First-principles data

C solute at the Σ3 (111)[1-10] STGB in fcc Ir, 0.77 nm² per solute atom
functional: DFT-r2SCAN
remark: not checked against measurements
segregation energy to the free surface from an interstitial site in bulk iridium, solute left where cleavage leaves it (negative if bound): -0.67 eV